With PBE0-D3(BJ), we obtain for the gas-phase reaction Zr(MeCp)2Me(OMe) + H2O → Zr(MeCp)2Me(OH) + MeOH (remark: not checked against measurements; the saddle lies below the separated products; the barrier from the reactants' complex may be much higher) an activation enthalpy at 298 K (one step, from separated reactants) of 9.8 kJ/mol and an activation entropy at 298 K and 1 bar (one step, from separated reactants) of -172 J/(mol K).
With rev-vdW-DF2, we obtain for cyclo[CH(SiCl3)CHCHCHCH] adsorbed on Si-terminated TiSi(210) (axes b < c < a) (remark: this method missed its lab check on binding energies) a harmonic free energy of adsorption at 10 Pa (200 °C) of 0.33 eV, a harmonic free energy of adsorption at 10 Pa (300 °C) of 0.60 eV and a harmonic free energy of adsorption at 10 Pa (400 °C) of 0.87 eV.
Calculations on the gas-phase dissociation SiF(OEt)⁻ → SiF + OEt⁻ with ωB97M-V//ωB97X-D3(BJ) (remark: not checked against measurements; the ion is at best metastable) yield a dissociation energy at 0 K of 3.31 eV.
With rev-vdW-DF2, we obtain for solid Pd(C12H28NP2Te2)2 (C12H28NP2Te2 has SMILES CC(C)P(=[Te])(N=P([Te-])(C(C)C)C(C)C)C(C)C) (molecular solid crystallizing in P-1, primitive cell containing 1 formula unit) (remark: this method missed its lab check on differences between like compounds; this functional's sublimation energies depend on the pseudopotentials) a static sublimation energy (no vibrations) of 227.0 kJ/mol, a sublimation enthalpy at 298 K (estimated as the static energy minus 2RT) of 222.1 kJ/mol, an energy to separate the crystal into unrelaxed molecules of 236.1 kJ/mol and an energy change of a free molecule on relaxing from its shape in the crystal of -9.0 kJ/mol.
With transition-state theory on optB88-vdW//r²SCAN+rVV10, we obtain for the reaction [C4H7O]* + Ru(tmm)(CO)3 → [C4H7O]Ru(tmm)(CO)2* + CO (Ru(tmm)(CO)3 = tricarbonyl(trimethylenemethane)ruthenium) at a full inhibitor layer of butanal (bound by butanal → C4H7O* + ½ H2; 4.0 per nm²), less one molecule per cell, on bare W(110) (1.48 nm² cell, gas at 10 Pa) (remark: not checked against measurements; from a constrained structure, not a true saddle; the product can fall back, so it assumes a further step that takes 1 s; with estimated vibrations) a log10 of the net rate per site in s⁻¹, ignoring competing reactions (150 °C) of -6.2, a log10 of the net rate per site in s⁻¹, ignoring competing reactions (250 °C) of -5.1 and a log10 of the net rate per site in s⁻¹, ignoring competing reactions (350 °C) of -4.2.
With r²SCAN+rVV10, we obtain for the reaction C3H9OSi* + H2 → C3H10OSi + H* at a full inhibitor layer of hexamethyldisilazane (bound by SiMe3(NHSiMe3) + H* → SiC3H9* + SiC3H11N; 2.7 per nm²) on amorphous Al2O3 surface with an OH density of 7.2 nm⁻² (1.11 nm² of surface per supercell) (remark: this method missed its lab check on layers' densities and losses; one patch of a glass that a learned potential made; the slab has a lower form) an activation barrier (from the adsorbed state) of 1.63 eV, a transition-state energy (relative to the separated reactants) of 1.57 eV, a reaction energy (from the separated reactants to the adsorbed products) of 0.97 eV, a reaction energy (from the separated reactants to the separated products) of 2.24 eV and a desorption energy of the gaseous product of 1.27 eV.
Calculations on a two-atom system of uncharged H and Mg in free space (lowest state found, head-on (180° c.m. scattering), c.m. energies) with scalar-relativistic CCSD(T) (remark: not checked against measurements) yield a distance of closest approach (at 1 eV) of 1.203 Å, a distance of closest approach (at 3 eV) of 1.081 Å, a distance of closest approach (at 10 eV) of 0.861 Å, a distance of closest approach (at 30 eV) of 0.593 Å, a distance of closest approach (at 100 eV) of 0.3435 Å and a distance of closest approach (at 300 eV) of 0.2043 Å.
Calculations on the gas-phase reaction AlH2(CF3) → AlH(CF3) + H with a collision-limit estimate on PBE0-D3(BJ) (remark: not checked against measurements) yield a log10 of an upper bound on the high-pressure rate constant in s⁻¹ (200 °C) of -20.3, a log10 of an upper bound on the high-pressure rate constant in s⁻¹ (300 °C) of -13.8 and a log10 of an upper bound on the high-pressure rate constant in s⁻¹ (400 °C) of -9.3.
With r2SCAN, we obtain for the C_i–H_i pair in diamond cubic silicon (Fd-3m, #227) (charge +1, Cs symmetry, local vibrational mode: the highest of 7, mainly a stretch of C-H) a harmonic wavenumber of 2956 cm-1, a harmonic wavenumber (64-site cell, one k-point) of 2983 cm-1, a harmonic wavenumber (D in place of the defect's H) of 2167 cm-1 and a harmonic wavenumber (¹³C in place of ¹²C at the defect's C) of 2947 cm-1.
With rev-vdW-DF2 with HSE06 band edges, we obtain for S on C's site in B4C (Cm) (on the 2a site with 6 B neighbours at a mean 1.74 Å, with the pure elements as reservoirs) (remark: not checked against measurements) a formation energy with Fermi level in mid gap of 3.80 eV and a most stable charge with Fermi level in mid gap of 0.00 e.
Calculations on tetrakis(dimethylamido)hafnium adsorbed on a full inhibitor layer of butanethiol (bound by BuSH + OH* → C4H9S* + H2O; 5.2 per nm²) on amorphous InGaZnO4 surface with an OH density of 6.9 nm⁻² (1.16 nm² of surface per supercell) with rev-vdW-DF2//r²SCAN+rVV10 (remark: not checked against measurements; one patch of a glass that a learned potential made; the slab has a lower form) yield a molecular adsorption energy (negative if bound) of -0.66 eV.
Calculations on the reaction PH3(g) → PH2* + H* (dissociative adsorption) at the two atoms of one dimer (bare Si and bare Si) on clean Si(001)-2×1, with one Ge atom in the nearest like top site that isn't bonded to the site (2.36 nm² cell) with HSE06-D3(BJ)//r²SCAN+rVV10 (remark: r2SCAN+rVV10 missed its lab check on barriers; the adsorbed state is at another site) yield an activation barrier (from the adsorbed state) of 0.87 eV.
With r²SCAN+rVV10, we obtain for a surface O atom (bonded to H and Si, and to In of the adsorbate; donating an H bond to O; 0.3 Å below the adsorbate-free surface's top heavy atom) beside intact adsorbed InCl3 on OH-terminated amorphous SiO2 (4.1 OH nm⁻²) (surface coverage 0.69 nm⁻²) (remark: one small patch, and a learned potential made the glass; the surface is metastable, as it has a lower form) a bond length O-H of 1.01 Å, a bond length O-Si of 1.66 Å, a bond length O-In (to the adsorbate) of 2.19 Å and a hydrogen-bond length from H to its acceptor (donated to O) of 1.61 Å.
With PBE0-D3(BJ), we obtain for the gas-phase reaction MoO2Cl2(OMe2) → MoO2Cl2 + Me2O a Mo-O distance to the leaving ligand in the reactant of 2.488 Å, a total Wiberg-Mayer bond order to the leaving ligand of 0.14, a relaxed force constant of the bond that breaks of 30 N/m, a Bader charge on the leaving ligand in the reactant of 0.03 e and an electronic dissociation energy to unrelaxed fragments of 71 kJ/mol.
Calculations on a Zn atom (bonded to 4 O; 3.91 Å from the defect) at an O vacancy (charge 0; the missing O was bonded to 1 In, 1 Ga and 1 Zn; nearest metals Zn at 1.5 Å, Ga at 1.6 Å, In at 2.5 Å, Ga at 3.1 Å and Ga at 3.1 Å) in amorphous mixed oxide of indium, gallium and zinc in the atomic proportions 1:3:2 with LAK on r²SCAN geometries (remark: such values missed their lab check; a learned potential made the glass) yield a quadrupole coupling C_Q of ⁶⁷Zn of 16.8 MHz.
Calculations on the reaction Ti(CH3NCH2)(N(CH3)2)2(Cp)* → Ti(N(CH3)2)2(Cp)* + CH3NCH2* on Si-terminated C49-TiSi2(021) (axes a < c < b) with optB88-vdW//rev-vdW-DF2 (remark: this method puts whole depositions too far uphill) yield a reaction energy (each species adsorbed separately) of -0.74 eV.
Calculations on gaseous Si(OMe)3(SMe) with PBE0-D3(BJ) yield a Si-O distance (centre to ligand) of 1.629 Å, a Si-S distance (centre to ligand) of 2.113 Å, an intrinsic atomic orbital charge on the central Si of 1.59 e and a Bader charge on the central Si of 3.15 e.
Calculations on BH* → B* + H* on Ru(10-15) with rev-vdW-DF2 yield a B-H distance in the transition state (breaking bond) of 1.89 Å, a magnitude of the transition state's imaginary frequency (rigid slab) of 486 cm-1, a net Bader charge on the adsorbate in the transition state of -0.17 e and a zero-point correction to the forward barrier of -0.03 eV.
With r²SCAN+rVV10, we obtain for a gain peak (mostly the O-H stretch of OH bonded to two Hf) in the infrared difference spectrum (after less before, reacting groups only, field normal to the surface, 20 cm-1 line width) of the step O-H* + SiMe3(NMe2) → O-SiMe3* + HNMe2 on hydroxylated (-111) surface of monoclinic HfO2 with 2.3 terminal OH/nm² and 2.3 bridging OH/nm² (computational cell 1.3 nm² in area) (remark: such values missed their lab check in r2SCAN+rVV10; the product may have lower forms) a harmonic wavenumber of 3747 cm-1.
Calculations on LaNi2Sn2 (I4/mmm, #139) (structure optimized with r2SCAN) with LAK + Boltzmann transport with a constant mean free path (remark: the same calculation in r2SCAN missed its lab check) yield an ordinary weak-field Hall coefficient at 295 K (negative if electron-like) (field along a) of 2.42 ×10⁻¹⁰ m³/C, an ordinary weak-field Hall coefficient at 295 K (negative if electron-like) (field along c) of 0.224 ×10⁻¹⁰ m³/C and an ordinary weak-field Hall coefficient at 295 K (negative if electron-like) (averaged over directions) of 1.69 ×10⁻¹⁰ m³/C.
With r²SCAN + Landauer transport, we obtain for the bcc Mo Σ5 (310)[001] symmetrical tilt grain boundary containing Cu (substitutional (Mo replaced), solute loading 1.27 atoms per nm²) (remark: this method missed its lab check on pure metals' clean boundaries; may not be converged) a specific resistance added to the clean boundary's of 0.134 fΩ m², a specific resistance of 0.802 fΩ m², a mean electron reflection probability of 49.6 % and a Landauer conductance per area of 0.6182 ×10¹⁵ S/m².
Calculations on the gas-phase dissociative electron attachment e⁻ + C2H5F → CH3CHF⁻ + H (parent molecule: fluoroethane) with CCSD(T)//ωB97X-D3(BJ) (remark: not checked against measurements) yield a thermochemical threshold energy at 0 K of 4.12 eV.
With HSE06, we obtain for near-interface V_O, SiO2 on Si-strained Si0.75Ge0.25(110) (distance to interface 2 = 4.7 Å, in a-SiO2, Si coordination number 2) (remark: one site in one model; shallow levels aren't counted) a stable charge across the gap of Si0.75Ge0.25 of 0.00 e.
Calculations on hydrogen interstitial (H_i) in amorphous In-Zn oxide with In:Zn = 1:5 (realization no. 6 of the 150-atom cell) with HISS + transition-state theory with r²SCAN prefactors (remark: a learned potential made the glass; the activation energy is too high, to judge by measurements) yield an activation energy of the defect's diffusivity (charge +1, 100 to 400 °C) of 0.91 eV and a log10 of the diffusivity's Arrhenius prefactor in cm²/s (charge +1, 100 to 400 °C) of -2.2.